Simulation summary

With DFT-LDA, we obtain for GeAs5Te9 (Cm) (far pair) (remark: doubtful: it includes the strain energy of another functional's geometry) an energy of the pair relative to the two isolated defects of -0.055 eV. Calculations on Ga12SbTe8Se3 (Cm) (close pair) with PBE+D3 (remark: doubtful: it includes the strain energy of another functional's geometry) yield an energy of the pair relative to the two isolated defects of -0.065 eV. With r2SCAN+D3(BJ), we obtain for Sn9Se16Cl2 (C2/m) (close pair) (remark: doubtful) an energy of the pair relative to the two isolated defects of 0.132 eV. Calculations on Ca6Cu3Al19Sn2 (P1) (close pair) with AM05 (remark: doubtful: it includes the strain energy of another functional's geometry) yield an energy of the pair relative to the two isolated defects of 0.416 eV. Calculations on Pt9AuHg2P2 (Cmmm) (middle pair) with PET-OMat-S (machine-learned potential) yield an energy of the pair relative to the two isolated defects of 0.048 eV. Calculations on Nb8As5P2Se (P1) (close pair) with DFT (PBE) yield an energy of the pair relative to the two isolated defects of 0.048 eV. Calculations on Mo4S2AsTe5 (Cm) (middle pair) with DFT-LDA (remark: doubtful: it includes the strain energy of another functional's geometry) yield an energy of the pair relative to the two isolated defects of 0.359 eV. With r2SCAN+SOC, we obtain for Cs2Os4O11N (P1) (close pair) (remark: doubtful: it includes the strain energy of another functional's geometry) an energy of the pair relative to the two isolated defects of 0.250 eV. Calculations on AlGe10Si (P1) (far pair) with PET-MAD-S 1.6 (machine-learned potential) yield an energy of the pair relative to the two isolated defects of 0.250 eV. With DFT (PBE), we obtain for a 2D form of BC15 (close pair) (remark: doubtful: it includes the strain energy of another functional's geometry) an energy of the pair relative to the two isolated defects of 0.853 eV. Calculations on Li8BC7 (C2/m) (far pair) with SevenNet-0 (machine-learned potential) yield an energy of the pair relative to the two isolated defects of 0.019 eV. Calculations on Mg6Zn6S5ClSe6 (P3m1) (middle pair) with DFT (PBE) (remark: doubtful) yield an energy of the pair relative to the two isolated defects of -0.044 eV.